Bi5SiS5 [C2/m] by DFT (LDA) → formation energy -0.22 eV per atom
ZrCo$_{2}$As$_{2}$ [P$\bar{3}$m1], at the lattice parameters of ZrCo$_{2}$P$_{2}$ by revTPSS → density of states within about 0.2 eV of the Fermi level 0.818 states/eV per atom
PtNi$_{6}$Au [P4/mmm] by SOGGA → magnetic moment 0.50 μB per atom
C$_{26}$H$_{10}$F$_{2}$N$_{4}$S$_{2}$ [P$\bar{1}$] by r²SCAN+D3(BJ) (remark: doubtful: the cell isn't fully relaxed) → hole mass (harmonic mean over directions) 2.025 m_e
FrNa$_{2}$Ag$_{3}$Sb$_{2}$ [R$\bar{3}$m] by DFT-r2SCAN (remark: doubtful: it relaxed to a cell whose proportions differ from the given one's by over 8%) → theoretical band gap 0.88 eV
Mn$_{2}$IrNi$_{3}$Ga$_{2}$ [P$\bar{4}$m2] by mBEEF → density of states within about 0.2 eV of the Fermi level 0.355 states/eV per atom, spin polarisation near the Fermi level -7.18 %, largest spin moment on one atom 3.767 μB
ScRhGe [P-62m], +1.6% uniaxial strain along [11-20], other dimensions held by vdW-DF2 → density of states within about 0.2 eV of the Fermi level 0.435 states/eV per atom
PtCoAl [P6$_{3}$/mmc] by EAM (force field) → lowest optical phonon at the zone centre (negative if imaginary) -78.62 cm⁻¹
Ru$_{2}$Pt$_{3}$Ag$_{3}$ [Pmm2] by SevenNet-l3i5 (machine-learned potential) → shear modulus (Hill average) 44.05 GPa, Young's modulus (Hill average) 121.9 GPa, Poisson's ratio (Hill average) 0.384, longitudinal speed of sound in a polycrystal 4.022 km/s, transverse speed of sound in a polycrystal 1.746 km/s, elastic Debye temperature 233.2 K
RhPd [I41/amd] by TM → volume 14.2 Å³ per atom
BaSrPb$_{4}$O$_{6}$ [Amm2] by DFT-PBEsol → hole mass (harmonic mean over directions) 0.597 m_e
Ag2CoI4 [P-42m], spins parallel by rVV10 → magnetic moment 0.43 μB per atom
Ga$_{2}$B$_{2}$N$_{3}$P [P3m1] by rMGGAC → density of states within about 0.2 eV of the Fermi level 0.141 states/eV per atom
KHf2PbO6 [C2/c], on the lattice of KTi2PbO6 by DFT (LDA) → density of states within about 0.4 eV of the Fermi level 0.197 states/eV per atom
TiPt$_{2}$SSe$_{5}$ [P3m1], (0001) plane strained biaxially by +3%, remaining dimensions unchanged by HSE06+D3(BJ) (remark: doubtful) → theoretical smallest direct gap 0.465 eV
La$_{12}$PdAuIn$_{4}$ [P$\bar{6}$2m], -1.5% (0001) biaxial strain by DFT-HSE06 (remark: doubtful) → energy relative to the unstrained cell 2.430 meV/atom
Ca$_{3}$PdGa$_{3}$Ge$_{2}$ [P$\bar{6}$2m] by v2-sregTM → density of states within about 0.2 eV of the Fermi level 0.317 states/eV per atom
VCrGaC [P$\bar{3}$m1] by OFR2 → density of states within about 0.2 eV of the Fermi level 0.561 states/eV per atom
Co2Ir4GaAl [P4/mmm] by DFT-PBEsol (remark: doubtful) → magnetocrystalline anisotropy (positive for an easy axis) 0.052 meV/atom, magnetocrystalline anisotropy per volume (positive for an easy axis) 0.634 MJ/m³
CsAuO [I4/mmm] by DFT-HSE06 → theoretical band gap 2.48 eV
CaBi$_{2}$O$_{4}$ [Fd$\bar{3}$m] by DFT-HSE06 → theoretical smallest direct gap 2.789 eV
EuZnSbF [P4/nmm] by HSE03 → magnetic moment 1.75 μB per atom
tantalum metal (Ta) [Pm$\bar{3}$n] by TPSS → density of states within about 0.2 eV of the Fermi level 0.910 states/eV per atom
InGaN2 [R-3m] by RPA@r²SCAN → formation energy 0.03 eV per atom